Simulation summary

We ran PBEsol on HSE06 geometries on Fe on Si's site in beta-Si3N4 (P63/m) (charge 0, spin 2, about Cs symmetry, nucleus: N with 2 Si at 1.73 to 1.74 Å and 1 Fe at 1.81 Å, 1.81 Å from the atom with the most spin) (remark: the ground state is unsure) and found that its ¹⁴N isotropic hyperfine coupling constant is -0.46 MHz, its ¹⁴N anisotropic hyperfine constant b (A∥ = a + 2b) is -1.41 MHz and its spin density integrated over the atom's Voronoi cell is 0.107 electrons.
When interstitial O in wurtzite GaN (P63mc) (charge -1, spin 1/2, about Cs symmetry, nucleus: N with 4 Ga at 1.83 to 2.27 Å and 1 O at 2.10 Å, with the most spin) is calculated with hybrid DFT (HSE06) (remark: this charge is never the stable one), the ¹⁴N isotropic hyperfine coupling constant is 25.4 MHz, the ¹⁴N anisotropic hyperfine constant b (A∥ = a + 2b) is 32.2 MHz, the ¹⁴N NQCC is 3.15 MHz, the η is 0.07, the spin density integrated over the atom's Voronoi cell is 0.609 electrons and the s-projected spin magnetization within the atom's PAW sphere is 0.017 electrons.